GGA-PBEsol gives IrRh₂Co₄ (C2/m) a density of states within about 0.4 eV of the Fermi energy of 1.421 states/eV per atom, a spin polarization near the Fermi level of -16.76 % and a largest local magnetic moment (spin contribution) of 1.685 μB.
r2SCAN meta-GGA gives Ru-site Ag (site 3 of 5) in Ru₃Rh (P-6m2) (11.1% Ag) a density of states within about 0.4 eV of the Fermi energy of 0.929 states/eV per atom.
optB88-vdW gives a neutral vacancy on the Si sublattice in SrZn₂GeSi (I4mm) (25-atom cell) a density of states within about 0.4 eV of the Fermi energy of 0.242 states/eV per atom.
r2SCAN+SOC gives Mo substituting for Ta in TaNbW6 (P4/mmm) (1 in 4) a density of states within about 0.4 eV of the Fermi energy of 0.371 states/eV per atom.
HSE06 hybrid DFT predicts that a neutral H interstitial defect in Y₆Al₂N (Fm-3m) (36-atom cell) has a density of states within about 0.4 eV of the Fermi energy of 0.673 states/eV per atom.
optB88-vdW predicts that a neutral vacancy on the Se sublattice (site 1 of 2) in TiMoSeTe₃ (P3m1) (36-atom cell) has a density of states within about 0.4 eV of the Fermi energy of 0.582 states/eV per atom.
r2SCAN+rVV10 predicts that a neutral Sc-on-Pd antisite in Sc4PdNi2Ag (R-3m) (32-atom cell) has a density of states within about 0.4 eV of the Fermi energy of 0.737 states/eV per atom.
MS1 predicts that Ta₂CuAl₅ (P4/mmm) has a density of states within about 0.4 eV of the Fermi energy of 0.528 states/eV per atom.
GGA-PBEsol predicts that Ge substituting for Pt in L12 Pt3Sn (Pm-3m) (1 in 24) has a density of states within about 0.4 eV of the Fermi energy of 0.416 states/eV per atom.
r2SCAN-L predicts that a neutral vacancy on the N sublattice (next to 3 Hf and 3 Ti) in Ti₅Hf₂C₂N₅ (P-1) (28-atom cell) has a density of states within about 0.4 eV of the Fermi energy of 0.357 states/eV per atom.
r2SCAN+rVV10 gives Ti₅In₂Bi (Fmmm) a density of states within about 0.4 eV of the Fermi energy of 0.876 states/eV per atom.
HSEsol gives SrLa₃Zn₂ (P4/mmm) a density of states within about 0.4 eV of the Fermi energy of 0.892 states/eV per atom.
HSE06 hybrid DFT predicts that As substituting for Cu in L12 AuCu3 (Pm-3m) (1 in 24) has a density of states within about 0.4 eV of the Fermi energy of 0.250 states/eV per atom.
r2SCAN meta-GGA predicts that a neutral H interstitial defect in ZrCo₃Si₂ (C2/m) (36-atom cell) has a density of states within about 0.4 eV of the Fermi energy of 0.589 states/eV per atom.
vdW-DF2 gives Pt-site Pd in Hf₂V₃Pt (R-3m) (1 in 4) a density of states within about 0.4 eV of the Fermi energy of 0.979 states/eV per atom.
HSE06 hybrid DFT gives La₂Pt₃HfGe₄ (P-4m2) a density of states within about 0.4 eV of the Fermi energy of 0.285 states/eV per atom.
HSE12 predicts that vanadium-site Ti in V₆WSi (Pm-3) (1 in 24) has a density of states within about 0.4 eV of the Fermi energy of 0.483 states/eV per atom.
r2SCAN meta-GGA gives Sn substituting for Ga in Ti5Ru4Ga (P4/mmm) (1 in 4) a density of states within about 0.4 eV of the Fermi energy of 0.606 states/eV per atom.
r2SCAN meta-GGA predicts that Ga-site Hg in Mg₃Ru₃Ga₂B (P31m) (1 in 6) has a density of states within about 0.4 eV of the Fermi energy of 0.585 states/eV per atom.
vdW-DF-cx predicts that Ru₇CuAl₆ (P4/mmm) has a density of states within about 0.4 eV of the Fermi energy of 0.895 states/eV per atom.
r2SCAN meta-GGA gives a neutral Zr vacancy (15-fold site) in Zr10MnSb5 (C2) (32-atom cell) a density of states within about 0.4 eV of the Fermi energy of 0.776 states/eV per atom, a spin polarization near the Fermi level of 1.19 %, a net spin magnetic moment per cell of 6.089 μB and a largest local magnetic moment (spin contribution) of 3.744 μB.
r2SCAN meta-GGA gives Se substituting for B in Sc2Rh5ZnB2 (P4/mbm) (1 in 8) a density of states within about 0.4 eV of the Fermi energy of 0.331 states/eV per atom.
GGA-PBEsol gives O-site C (site 1 of 3) in Sr₂Cu₃O₅ (Cmmm) (10% C) a density of states within about 0.4 eV of the Fermi energy of 0.349 states/eV per atom.
HSE06 hybrid DFT predicts that P-site Sb (5-fold site) in La₂Ir₄CuP₃ (P-4m2) (1 in 9) has a density of states within about 0.4 eV of the Fermi energy of 0.254 states/eV per atom.